crystal	symmetry	case	theory	remark	result
beta-N$_{4}$Si$_{3}$	P6$_{3}$/m	Os-for-Si substitution, charge +1, spin 1/2, about Cs symmetry, nucleus: N with 2 Si at 1.74 to 1.76 Å and 1 Os at 1.84 Å, 1.84 Å from the atom with the most spin	PBEsol on HSE06 geometries	-	¹⁴N isotropic hyperfine coupling constant -1.05 MHz; axial part b of the ¹⁴N hyperfine interaction (A∥ = a$_{iso}$ + 2b) 0.47 MHz; ¹⁴N NQCC 1.10 MHz; local spin population from Voronoi analysis 0.010 electrons
(101)-oriented alpha-cristobalite SiO$_{2}$ with 4.9 Q3 Si-OH surface sites per nm²	-	loss peak (mostly the O-H stretch of OH bonded to Hf; the lower in wavenumber of 2 such) in the infrared difference spectrum (after less before, reacting groups only, field normal to the surface, 20 cm-1 line width) of the step Hf-O-H* + Zr(NMe2)4 → Hf-O-Zr(NMe2)3* + HNMe2 (earlier: HfCl4 binds at O-H and loses Cl as HCl, then H2O replaces the grafted group's Cl with OH, releasing HCl (three times)), 1.6 nm² cell	r2SCAN+rVV10	not checked against measurements; the product may have lower forms	IR intensity loss per cell (equivalent single line of the same peak height) 20 km/mol
amorphous In-Zn oxide (In:Zn = 1:3)	-	H atom (of a hydroxyl; nearest O at 0.977 and 1.99 Å; its O has Zn at 1.94 Å (which has 4 O), Zn at 2.14 Å (5 O), In at 2.45 Å (4 O)) at interstitial H (charge -1; as a hydroxyl; nearest metals Zn at 2.4 Å, Zn at 2.9 Å, In at 2.9 Å, Zn at 2.9 Å and In at 3.0 Å)	HSE06 on r2SCAN geometries	such values missed their lab check, which had only other elements; a learned potential made the glass; it may ionize in a larger cell; metals trap two of the electrons, and in HSE06 such forms are almost never as stable as charge +1; includes a lasting rearrangement of the glass	²H quadrupolar coupling constant (C_Q) 0.266 MHz; electric-field-gradient (EFG) asymmetry η 0.03
hydrogen adatom on iodine-precovered iridium (111) (2.9 × 10¹⁴ I atoms/cm²)	-	1.03 nm² cell	rev-vdW-DF2	this method missed its lab check on clean surfaces	formation energy E$_{f}$ with respect to gaseous H$_{2}$ -0.46 eV; E$_{ads}$ − E$_{ads}$(clean surface), positive if weaker 0.04 eV
Si0.5Ge0.5(100)-(2×1), with one F on each dimer atom	-	etch step F2(g) → F (on a further Si and a further Ge) + F (on the site's own Ge), with the surface's Si-Ge parted (the first reaction of F2 near the Ge-Ge back bond of (*Ge)GeF3; once the site has reacted with 2 F2), 1.22 nm² cell	transition-state theory on RPBE//r2SCAN+rVV10	r2SCAN+rVV10 missed its lab check on barriers; a lower path may exist; another bond may react more easily; one random arrangement of the alloy; the saddle may be that of another motion	log10(rate/s⁻¹) per free site, from the gas at 1 Torr and 25 °C -1.6; log10(rate/s⁻¹) per free site, from the gas at 1 Torr and 250 °C 0.6; log10(rate/s⁻¹) per free site, from the gas at 1 Torr and 600 °C 1.9
gaseous CMe	-	name: methylcarbon	binary-encounter-Bethe (BEB) theory on G0W0 levels//ωB97X-D3(BJ)	not checked against measurements	total electron ionization cross section at 10 eV 0.0921 Å²; total electron ionization cross section at 12 eV 0.347 Å²; total electron ionization cross section at 15 eV 0.849 Å²; total electron ionization cross section at 20 eV 1.95 Å²; total electron ionization cross section at 30 eV 3.64 Å²; total electron ionization cross section at 50 eV 5.00 Å²
TiN(111), with a full layer of NH in the places of the next N	-	reaction N-H* + Sn(NMe2)4 → N-Sn(NMe2)3* + HNMe2 (first ligand exchange), 0.93 nm² cell	RPBE//r2SCAN+rVV10	r2SCAN+rVV10 missed its lab check on barriers; a lower path may exist; a structure isn't fully relaxed; the saddle covers only part of the step	transition-state energy relative to the adsorbed state 1.06 eV; TS energy vs. separated reactants 1.74 eV; reverse barrier height with respect to the products in their adsorbed state 0.73 eV; ΔE‡_overall, largest rise from any state to a subsequent one, desorption step included 1.74 eV
ferroelectric LiNbO$_{3}$	-	Ir-for-Li substitution	HSE06	-	distance between Ir and its nearest neighbor O in the +3 charge state 1.96 Å; Ir displacement from the ideal lattice site, charge state +3 0.24 Å; distance between Ir and its nearest neighbor O in the +2 charge state 2.04 Å; Ir displacement from the ideal lattice site, charge state +2 0.28 Å; distance between Ir and its nearest neighbor O in the -2 charge state 1.99 Å; Ir displacement from the ideal lattice site, charge state -2 0.98 Å